## O migration along the hcp Ru (11-23)[1-100] symmetric tilt GB
PBEsol results
remark: the same calculation in r2SCAN missed its lab check
energy barrier for interstitial oxygen migration parallel to [1-100]: 0.73 eV
energy barrier for interstitial oxygen migration parallel to [11-2-2]: 1.05 eV

## conversion of surface-bound Mo((CH3)3CN)2Cl2 into Mo(CH3C(CH2)(CH3)N)((CH3)3CN)Cl2* and an adsorbed H atom on a (110) molybdenum surface with 14.3 coadsorbed Zn atoms per nm², 1.75 nm² of surface per periodic cell
rev-vdW-DF2 results
stretched C-H bond length in the TS geometry (bond breaking): 1.77 angstrom
TS imaginary mode frequency with a frozen slab (absolute value): 1062 cm-1
net Bader charge of the adsorbate at the transition state: -1.13 e
ZPE correction to the forward barrier: -0.20 eV

## Si(100)-(2×1):F with F–Si–Si–F dimers, C atom (bonded to 3 H and Al; C-Al 1.97 Å; one of 2 alike) of intact adsorbed AlMe3, θ = 0.85 nm⁻²
r²SCAN ΔSCF on r²SCAN+rVV10 geometries results
remark: not checked against measurements; at best metastable, as a reacted form is lower
C 1s BE shift from the vapor-phase AlMe3 value for C with bonds to 3 H and Al: -1.24 eV
initial-state C 1s binding-energy shift vs. C bound to 3 H and Al in gas-phase trimethylaluminum: 0.45 eV
screening contribution to the C 1s CLS relative to gas-phase trimethylaluminum (C bonded to 3 H and Al): -1.69 eV

## amorphous-phase InGaZnO4, O atom (bonded to 1 In, 2 Ga and 1 Zn; 3.25 Å from the defect) at interstitial H (charge -1; as H on metal; nearest metals In at 1.8 Å, In at 2.2 Å, Zn at 2.4 Å, Ga at 3.1 Å and Ga at 3.3 Å)
r2SCAN results
remark: such values missed their lab check; a learned potential made the glass; usually not the lowest form at this charge; includes a lasting rearrangement of the glass
electric quadrupole coupling constant C_Q of the O-17 nucleus: -2.16 MHz
asymmetry parameter η of the electric field gradient tensor: 0.55

## film of HfO2 on SiO2-covered Si(001), Si atom (bonded to 3 O at 1.61 to 1.65 Å and 1 Si at 2.38 Å; 1.3 Å from the defect's centre; 1.7 Å into the amorphous SiO2 from the SiO2/HfO2 interface nearest the channel's upper face) at an O vacancy (charge 0; 1.6 Å into the amorphous SiO2 from the SiO2/HfO2 interface nearest the channel's upper face) in a stack
HSE06 results
remark: one small model of the interface
ground-state Si partial charge from intrinsic atomic orbitals: 1.42 e

## perovskite-structured PbTiO3, (110)-oriented film under 0% biaxial strain, space group P1, pseudocubic setting with a ≤ b
LDA results
remark: the same calculation in r2SCAN+rVV10 missed its lab check; the cell is polar, so this may be a frozen ferroelectric's response; r2SCAN+rVV10 missed a lab check of how strain shifts anatase's soft mode
soft-mode frequency (E ∥ a): 70 cm-1
soft-mode frequency along the b axis: 48 cm-1
c-axis soft-mode frequency: 48 cm-1
fraction of the a-axis ionic permittivity due to the soft mode: 0.78
soft-mode fraction of the ionic dielectric constant along b: 0.53
soft-mode fraction of the ionic dielectric tensor component ε_ion,cc: 0.92

## zinc-blende Si0.5Ge0.5, substitutional Ni impurity at the Si site, an ordered alloy, charge -1, spin 1/2, about Cs symmetry, nucleus: Si with 4 Ge at 2.39 to 2.41 Å, 3.94 Å from the atom with the most spin, mean of 2 alike
PBEsol on HSE06 geometries results
remark: not the lowest state that a search found; not HSE06's ground state; the isotropic part lacks core polarization
Fermi-contact hyperfine coupling a for silicon-29: -28.5 MHz
axial spin-dipolar term b of the ²⁹Si A-tensor (A∥ = a_iso + 2b): -3.83 MHz

## wurtzite AlN (P63mc), Tc on Al's site, net spin 2 μB at charge +2 and 1 μB at charge +1
DD-r²SCAN results
remark: such values missed their lab check
E_em for electron capture at q = +2 (vertical, if radiative): 3.54 eV
optical ionization energy (vertical) for electron detrapping from charge +1: 5.00 eV
vertical emission energy for recombination of a valence band hole with the defect in charge state +1: 1.65 eV
vertical hole photoionization energy of the defect in charge state +2: 3.11 eV

## bilayer of BiTeCl (Te-Bi-Cl from the bottom) on BiTeCl (Cl-Bi-Te from the bottom) in AcB CaB stacking, stacking listed bottom to top, anions in uppercase
LDA results
remark: not checked against measurements
VBM relative to the vacuum level above: -6.398 eV
E_CBM w.r.t. the vacuum above the top surface: -5.221 eV

## FSG (SiOF) with 7 at.% F (modeled as Si36F8O68), reaction Si-O + H2S → Si-SH + H-O of one molecule with one Si-O bond, single site chosen for a low-energy product: bond length 1.63 Å, Si under attack with 4 O neighbors, departing O with 2 Si neighbors and a bond angle of 128°
r²SCAN+rVV10 results
remark: this method missed its lab check on reaction energies; the glass is a bond-switching model
net reaction energy E_rxn (reference: molecule in vacuum and empty glass matrix, negative values favorable): 0.10 eV

## third intermediate in the aqueous cleavage of the Si-N bond of SiF3-N(CH3)SiH3 (a cluster model of SiCN) by water (helped by H3PO4), 3 further explicit waters, etchant at 1 mol/L, associative path; at this point: adduct
ωB97M-V/SMD//B3LYP-D4 results
Wiberg index of the scissile Si–N bond to the leaving group: 0.45
IAO partial charge of the central Si: 1.92 e
IAO charge on the leaving N: -0.78 e

## an O vacancy with added H near the interface of Al2SiO5 on GaN(0001), 1.1 Å into the amorphous Al2SiO5 from interface 2, the N face, (000-1), of GaN against Al2SiO5
HSE06 results
remark: one site in one model; not checked against measurements
energy gained by binding H, relative to interstitial H 2.8 Å into a-Al2SiO5, for E_F at the GaN conduction-band edge: -0.04 eV

## amorphous InGaZnO_x (In/Ga/Zn molar ratio 1/2/1), O atom (bonded to 1 In, 1 Ga and 1 Zn; 3.84 Å from the defect) at interstitial H (charge +1; as a hydroxyl; nearest metals Ga at 2.4 Å, Ga at 2.5 Å, In at 2.6 Å, Ga at 2.7 Å and In at 3.0 Å)
r2SCAN results
remark: not checked against measurements; a learned potential made the glass; without the cell's charged background, about 0.2 eV higher per unit of positive charge; with the core hole its sign may differ
initial-state oxygen 1s core-electron binding energy minus its mean value in the film without defects: -0.03 eV
O 1s binding energy shift without final-state effects, relative to the same atom in the absence of the defect: -0.01 eV

## reaction of adsorbed Hf(NH2)Br2 to give adsorbed Hf(HBr)(NH)Br on a slab of HfN(100) terminated by Hf/N
rev-vdW-DF2 results
remark: this method puts whole depositions too far uphill
ΔE_r (each adsorbed species calculated separately): 2.23 eV

## monolayer WSe2 capped with amorphous Al2O3, O atom (bonded to 1 H at 0.96 Å and 1 Al at 1.76 Å with an angle of 111°; 2.9 Å from the defect's centre; 0.9 Å into the amorphous Al2O3 from the interface) at an O dangling bond (backed by one Al) (charge -1; 1.7 Å into the amorphous Al2O3 from the interface) in a stack
PBEsol ΔSCF on HSE06+D3(BJ) geometries results
remark: atoms' shifts narrowly missed their lab check; one small model of the interface; includes a wider rearrangement of the stack; a bond of the stack has broken; the defect has rebonded away from its first site
O 1s binding energy shift with respect to the same atom without the defect: -3.39 eV
O 1s chemical shift due to initial-state effects, relative to the same atom in the defect-free system: -2.91 eV
final-state (screening) contribution to the O 1s binding energy shift relative to the same atom in the defect-free structure: -0.48 eV

## bilayer of MoSiGeN4 (N-Ge-N-Mo-N-Si-N from the bottom) on MoSi2N4 sliding from AbBcBbA BcCaCcB to AbBcBbA CaAbAaC stacking, stacking listed bottom to top, anions in uppercase, layers strained to a common in-plane lattice constant
LDA results
remark: not checked against measurements
peak interlayer shear stress (out of AbBcBbA BcCaCcB stacking): 530 MPa

## ordered Hf0.5Zr0.5O2 (Pc, monoclinic), La–F complex (La_Hf–F_O), polar orthorhombic phase, Hf and Zr in alternate (001) planes, charge -2, on the O site with 2 Zr at 2.04 to 2.16 Å and 1 Hf at 2.13 Å, atom: O with 2 Zr at 2.06 to 2.29 Å, 1 Hf at 2.18 Å and 1 La at 2.30 Å, 2.3 Å from the defect
PBEsol ΔSCF on r²SCAN geometries results
remark: such values missed their lab check
O 1s binding energy shift with respect to the corresponding site in the pristine bulk: -0.60 eV
O 1s core-level shift with respect to the site-averaged pristine bulk value: -0.38 eV

## monolayer of MoS2, one impact of a neutral 25 eV F atom, incident along the normal, on a line that passes 1.44 Å from S at the top and 1.89 Å from S at the top, slab at 0 K, at the moment of the greatest force on the projectile
PBEsol on r²SCAN geometries results
remark: not checked against measurements; one trajectory, not a mean
relative potential energy (reference: substrate at rest, projectile far from the surface): 4.43 eV

## monoclinic HfO2, substitutional As impurity at the O site, Wyckoff position 4e, coordinated by 3 Hf and 1 O at an average distance of 2.19 Å
HSE06 results
remark: a further charge may be stable; not checked against measurements
q_max (stable charge states): 7 e

## GaN, Mn–In complex (Mn_Ga–In_Ga), charge +2, spin 1, about C1 symmetry, nucleus: Ga with 4 N at 1.92 to 2.05 Å, 3.21 Å from the atom with the most spin
HSE06 results
remark: the isotropic part lacks core polarization
A_iso(⁶⁹Ga): 25.3 MHz
axial hyperfine coupling constant b of ⁶⁹Ga (with A∥ = a + 2b): 1.87 MHz

## polar orthorhombic (Pca21) HfO2 with La on 6.25% of the cation sites and compensating vacancies on 1.56% of the O sites, clamped to the polar phase's (001) plane at +2% biaxial strain, in its own lowest orientation, one quasi-random Hf30La2O63 cell
LDA results
remark: not checked against measurements
ΔE vs. polar Pca21 film: -14.8 meV per formula unit

## protolytic elimination of H2 from SiH2Cl2 + PH3 to form PH2SiHCl2 in the gas phase
PW6B95-D3(BJ)//ωB97X-D3(BJ) results
remark: the same calculation in ωB97M-V missed its lab check on activation energies
ΔH‡(298 K) relative to separated reactants on the singlet surface: 216.1 kJ mol⁻¹

## hydroxylated rutile SnO2(110) with terminal OH groups at 4.7 per nm² and bridging OH groups at 4.7 per nm², surface Sn atom (bonded to 5 O, and to O of the adsorbate; 2.0 Å below the adsorbate-free surface's top heavy atom) beside the adsorbed product of the step OH* + CF3COOH → O2CCF3* + H2O, θ = 0.78 nm⁻²
HSE06 ΔSCF on r²SCAN+rVV10 geometries results
remark: its lab check passed, but had no case like this; the product may have lower forms
Sn 3d5/2 binding energy shift relative to the substrate peak: 0.30 eV

## α-quartz SiO2(10-10) surface with 7.6 vicinal silanols/nm², band of the bend of OH bonded to Hf and Si (the lower in wavenumber of 2 such; one mode per cell) at the reacting site after the step O-H* + HfCl4 → O-HfCl3* + HCl, cell covering 1.3 square nanometres
PBEsol results
remark: not checked against measurements; the product may have lower forms
out-of-plane IR intensity per cell: 18 km/mol

## vitreous Zn2SiO4, reaction Zn-O + HF → Zn-F + H-O of one molecule with one Zn-O bond, reaction at one typical 2.05 Å bond, where the attacked Zn has 4 O ligands and the departing O binds 1 Si and 2 Zn at 104° and 116° to that bond
rev-vdW-DF2 on r²SCAN+rVV10 geometries results
remark: not checked against measurements; a learned potential made the glass; the search is unsure in glasses with a metal
reactant complex energy with respect to the isolated molecule and the empty glass: -0.11 eV

## aqueous peracetic acid oxidation of Si–H in SiH2(SiH3)-H with HF present, a cluster model of Si, +3 explicit H2O, [preassociated etchant] = 1 M, one-step oxidation
r²SCAN-D4/SMD//B3LYP-D4 results
remark: this method missed its lab check
complexation free energy at 25 °C (reactant complex minus separated reactants): 29.2 kJ mol⁻¹
TS free energy vs. isolated reactants (Si-O and H-O made, Si-H and O-O broken, with H transfer) at 25 °C: 101.0 kJ mol⁻¹
Gibbs free energy of the product complex relative to the separated reactants at 25 °C: -387.5 kJ mol⁻¹

## amorphous In-Ga oxide (In:Ga = 1:2), Ga atom (bonded to 4 O; 2.92 Å from the defect) at interstitial H (charge -1; as a hydroxyl; nearest metals Ga at 2.3 Å, Ga at 2.5 Å, In at 2.5 Å, Ga at 2.9 Å and In at 3.0 Å)
LAK on r²SCAN geometries results
remark: such values missed their lab check; a learned potential made the glass; metals trap two of the electrons, and in HSE06 such forms are almost never as stable as charge +1; includes a lasting rearrangement of the glass
NQCC C_Q for Ga-71: -13.8 MHz

## (111) CaF2, ligand transfer F* + Hacac → acac* + HF, which hands acac to a top Ca atom (originally bonded to 7 F), simulation cell with a 1.52 nm² cross-section parallel to the surface
transition-state theory on ωB97M-V//r²SCAN+rVV10 results
remark: r2SCAN+rVV10 missed its lab check on barriers; a lower path may exist; the products lie above the transition state
log10 of the rate per vacant site in s⁻¹ for barrier crossing from the gas phase, 1 Torr and 150 °C: 0.1
log10 of the rate per vacant site in s⁻¹ for barrier crossing from the gas phase, 1 Torr and 250 °C: 0.0
log10 of the rate per vacant site in s⁻¹ for barrier crossing from the gas phase, 1 Torr and 350 °C: -0.1
log10 of the unimolecular rate constant in s⁻¹ at 150 °C, adsorbed state to transition state: 3.4
log10 of the unimolecular rate constant in s⁻¹ at 250 °C, adsorbed state to transition state: 5.1
log10 of the unimolecular rate constant in s⁻¹ at 350 °C, adsorbed state to transition state: 6.3

## solid Zn4(C7H14NO2)4(Me)4 (C7H14NO2 has SMILES CC(C)N(C(=O)[O-])C(C)C), molecules packed in space group P41, Z(primitive) = 4
rev-vdW-DF2 results
crystal density: 1.372 g/cm³
lattice constant a: 12.794 Å
lattice constant c: 26.583 Å

## aqueous conversion of [Mg(C2H3O2)(OH)(H2O)4] (octahedral, singlet, ligand bound by 1 carboxyl O) to [Mg(C2H3O2)(OH)(H2O)2] (trigonal bipyramidal, singlet, ligand bound by 2 carboxyl O), balanced by liquid water; ligand, in any protonation state: acetate
LC-ωPBE-D3(BJ)/SMD//B3LYP-D4 with no outer waters results
remark: not checked against measurements
Gibbs energy change under standard-state conditions at 25 °C: -2.9 kJ mol⁻¹

## Si–H bond-breaking reaction of the model silicon cluster SiH(SiH3)F-H with HF2⁻ in water, 3 extra explicit H2O, [etchant] = 1 M, associative pathway
DLPNO-CCSD(T)/CBS//B3LYP-D4 plus ωB97M-V/SMD solvation results
remark: this method missed its lab check
complexation free energy at 25 °C (reactant complex minus separated reactants): 27.6 kJ mol⁻¹
ΔG(INT) vs. separated reactants (adduct, 25 °C): 15.4 kJ mol⁻¹
Gibbs energy of the second transition state relative to the separated reactants (Si-O forms, Si-H breaks and H transfer, 25 °C): 60.9 kJ/mol
Gibbs free energy of the product complex relative to the separated reactants at 25 °C: -92.4 kJ mol⁻¹

## ZrSi2 (Cmcm, orthorhombic), Bi diffusion by exchange with a vacancy, Si-site substitution with a V_Si partner, c < a < b setting, rich conditions bounded by elemental references or zero vacancy formation energy, other phases neglected
RPBE on r²SCAN geometries results
remark: the same calculation in r2SCAN missed its lab check; diffusion in real samples may be far faster
Zr-rich activation energy for diffusion via equilibrium vacancies: 0.55 eV
Si-rich activation energy for diffusion via equilibrium vacancies: 1.38 eV